DFT results

Crystal, Space group, System, Functional, Remark, Result
metal-insulator-metal structure with Ru(0001) electrodes and an amorphous HfO2 dielectric, -, Hf atom (bonded to 6 O at 2.01 to 2.36 Å and 1 Ru at 2.86 Å; 2.7 Å into the amorphous HfO2 from the electrode's outer plane) in a stack, LAK ΔSCF on r2SCAN geometries, "atoms' shifts narrowly missed their lab check; one small model of the interface; the stack has a lower, rebuilt form; the oxide's binding energies are probably too high", offset of the solid's Fermi-referenced Hf 4f binding energy from the vacuum-referenced Hf 4f ionization energy of gaseous HfF4 -9.14 eV
adsorbed CCHCHC on Ru(0001) with preadsorbed CN at 2.0 per nm², -, 1.02 nm² surface supercell, rev-vdW-DF2, -, shortest C–Ru bond length between adsorbate and surface 2.00 Å; longest intra-adsorbate C-C bond length 1.47 Å; C-H bond length of the adsorbed species 1.09 Å
single Zr atom adsorbed on a suspended 2H-WS2 monolayer, -, -, HSE06, "the same atoms are lower as another defect; such sites, shapes and spins missed their lab check", "vertical height of Zr above the outermost atomic layer of the monolayer, charge state +1 1.72 Å; Bader charge of the Zr atom in charge state +1 1.21 e; total spin moment, charge state 0 4 Bohr magnetons; Zr–S bond length to the nearest neighbor (q = 0) 2.45 Å; vertical height of Zr above the outermost atomic layer of the monolayer, charge state 0 1.64 Å; Bader charge of the Zr atom in charge state 0 1.13 e"
second transition state in the aqueous cleavage of the Si-O bond of Si(CH3)(OH)2-OSiH3 (a cluster model of a low-k organosilicate) by H3PO4, -, "3 further explicit waters, etchant at 1 mol/L, associative path; at this point: Si-O breaks and H transfer", B3LYP-D4/C-PCM, -, internuclear distance of the scissile Si–O bond to the leaving group 1.944 Å; imaginary-mode frequency νi (magnitude) 440 cm-1
gas-phase dissociative electron attachment e⁻ + Ti(NH2)(NMe2)2 → Ti(NMe2)2⁻ + NH2, -, -, r2SCAN-D4//ωB97X-D3(BJ), not checked against measurements, thermochemical threshold at 0 K 3.78 eV
Sc(C2H4)I2 adsorbed on Al/Sc-terminated Al3Sc(111), -, -, rev-vdW-DF2, -, Sc-C bond length of the adsorbed species 2.36 Å; d_max(C-H) within the adsorbate 1.12 Å; d_C–C of the adsorbed species 1.53 Å; d_max(Sc-I) within the adsorbate 2.87 Å
Al substituting for Ru at the asymmetric 52.2° grain boundary (3 -4 0)/(2 -11 10) (Σ75) in CsCl-type RuAl, -, "lowest arrangement found, 5.99 antisite atoms per nm²", RPBE, not checked against measurements; a lower structure may exist; may depend on the cell's size, average segregation energy per antisite atom relative to a substitutional site in bulk RuAl (negative if bound) -0.66 eV
surface reaction MoO(NH3)(ads) → Mo(NH2)(OH)(ads) on Mo/N-terminated β-Mo2N(001), -, -, rev-vdW-DF2, this method puts whole depositions too far uphill; the program warned about an electronic state, reaction energy with each species adsorbed separately -0.47 eV
the reaction CH2C* → CH2* + C* on Ni(111), -, -, rev-vdW-DF2, not checked against measurements, reaction energy with each species adsorbed separately 0.78 eV
MgAl2O4 spinel, "Fd-3m, No. 227", "As substituting for Al, Δμi = 0 for all elements, relative to the elemental phases", r2SCAN with HSE06 band edges, not checked against measurements, formation energy for EF in the middle of the band gap 7.52 eV; thermodynamically stable charge state at EF = E_VBM + Eg/2 0.00 e
amorphous Al2O3 with 7.2×10¹⁴ OH/cm², -, "MoO2Cl2 adsorbed on a full inhibitor layer of butanoic acid (bound by nPrCOOH + OH* → C4H7O2* + H2O; 4.5 per nm²), in-plane cell area 1.11 nm², pressure of the gas 10 Pa", transition-state theory on optB88-vdW//r2SCAN+rVV10, not checked against measurements; one patch of a glass that a learned potential made; the slab has a lower form; with estimated vibrations, "lg θeq for molecular adsorption at 400 °C, with no reactions considered -8.8"
SiH3(NMe2) adsorbed on bare β-Ga2O3(010), -, "coverage 0.73 per nm², reacted: split into SiC2H8N (on Ga and O) and H (on Ga), 1 Si-H bond opened", r2SCAN+rVV10, "not checked against measurements; the surface is metastable, as it has a lower form; other products may be lower", reactive adsorption energy E_ads vs. gas-phase adsorbate (more negative = stronger binding) -3.80 eV
Cu, -, substitutional Li impurity, RPBE, the same calculation in PBEsol missed its lab check, triply degenerate eigenvalue of the elastic dipole tensor (> 0 for dilatation of the crystal) 0.5 eV
pyrite-type PtBi2, Pa-3, r2SCAN structure, LAK + Boltzmann transport with a constant mean free path, "the same calculation in r2SCAN missed its lab check; without dispersion, so weakly bound layers or chains may lie too far apart; the mean Hall coefficient's sign depends on the scattering that is assumed", "ordinary RH (295 K, B → 0) 6.18 ×10⁻¹⁰ m³/C"
V_O in amorphous Ga-Zn-O (Ga:Zn = 2:1 at. ratio), -, model 1 (168 atoms/cell), HISS + transition-state theory with r2SCAN prefactors, a learned potential made the glass; not checked against measurements, "log10 D_eff [cm²/s] (T = 100 °C, EF = CBM, trapping at q = 0) -42.7; log10 D_eff [cm²/s] (T = 200 °C, EF = CBM, trapping at q = 0) -33.9; log10 D_eff [cm²/s] (T = 300 °C, EF = CBM, trapping at q = 0) -28.2; log10 D_eff [cm²/s] (T = 400 °C, EF = CBM, trapping at q = 0) -24.2"
an extra Cu atom in amorphous La2Hf2O7, -, "charge 0, mean over cells' lowest sites", r2SCAN, a learned potential made the glass; charge or spin leaves the guest in some cells, "Bader effective charge of Cu, positive for electron loss 0.38 e; total magnetisation 1 Bohr magnetons"